| formula | symmetry | theory | formation energy from the elements [eV/atom] |
|---|---|---|---|
| hexagonal lanthanum hafnium nitride (LaHf<sub>3</sub>N<sub>4</sub>) | #194 | DFT (r2SCAN) | -1.8 |
| Zn2TeS | I-42d | HSEsol | -0.7 |
| trigonal Ge<sub>5</sub>As<sub>2</sub>Te<sub>8</sub> | #164 | r²SCAN+rVV10 | 0.0 |
| trigonal Li-Tm-Rh compound LiTm<sub>2</sub>Rh<sub>3</sub> | #164 | DFT (r2SCAN) | -0.7 |
| tetragonal barium bismuth oxide (Ba<sub>7</sub>Bi<sub>3</sub>O<sub>2</sub>) | #139 | DFT (r2SCAN) | -1.7 |
| monoclinic silver zinc gallium sulfide (AgZnGaS<sub>3</sub>) | #9 | DFT (r2SCAN) | -0.7 |
| stannite Cu2CdSiTe4 | I-42m | hybrid DFT (HSE06) | -0.3 |
| tetragonal lithium titanium nitride (LiTi<sub>4</sub>N<sub>5</sub>) | #87 | DFT (PBEsol) | -1.7 |
| Y4Pd3Al16 | P4/mmm | DFT (PBEsol) | -0.6 |
| tetragonal Hf-Rh-Hg compound Hf<sub>4</sub>RhHg | #123 | DFT (r2SCAN) | -0.4 |
| tetragonal Fe-Ni compound Fe<sub>3</sub>Ni<sub>13</sub> | #123 | DFT (r2SCAN) | -0.1 |
| monoclinic CdAg<sub>2</sub>SiS<sub>4</sub> | #7 | DFT (r2SCAN) | -0.6 |
| tetragonal In-Sn-Bi compound InSnBi | #109 | DFT (PBEsol) | 0.1 |
| monoclinic calcium tungsten oxide (Ca<sub>7</sub>W<sub>4</sub>O<sub>19</sub>) | #12 | hybrid DFT (HSE06) | -2.7 |
| rhombohedral bismuth indium selenide (Bi<sub>4</sub>InSe<sub>7</sub>) | #166 | r²SCAN+rVV10 | -0.5 |
| rhombohedral lanthanum molybdenum oxide (La<sub>6</sub>MoO<sub>12</sub>) | #148 | r²SCAN+rVV10 | -3.5 |
| perovskite OsCaO<sub>3</sub> | - | DFT (r2SCAN) | -2.0 |
| tetragonal Ba<sub>3</sub>GeO<sub>5</sub> | #140 | DFT (r2SCAN) | -2.7 |
| monoclinic Au<sub>2</sub>TeS | #8 | DFT (r2SCAN) | -0.1 |
| monoclinic copper mercury manganese oxide (CuHgMn<sub>2</sub>O<sub>6</sub>) | #12 | r²SCAN+U | -1.3 |
| orthorhombic cesium manganese telluride (Cs<sub>2</sub>MnTe<sub>2</sub>) | #72 | r²SCAN+rVV10 | -1.1 |
| orthorhombic scandium zirconium oxide (Sc<sub>2</sub>ZrO<sub>5</sub>) | #63 | DFT (r2SCAN) | -3.8 |
| SrPd2Sn2 | P21/m | DFT (r2SCAN) | -0.7 |
| orthorhombic TlMoO<sub>6</sub>P | #70 | DFT (r2SCAN) | -2.1 |